Simulation summary

r2SCAN gives tetragonal TiIrPt<sub>2</sub> [P4/mmm] a real relative permittivity (n² − k²) at 633 nm of 21 and an imaginary dielectric function ε<sub>2</sub>(633 nm) of 46.